| Formula | Symmetry | System | Method | DOS near EF (about ±0.4 eV) [states/eV per atom] |
|---|---|---|---|---|
| Mo2RuAl5 | #123 | Ag replacing Ru, site fraction 1/4 | optB88-vdW | 0.630 |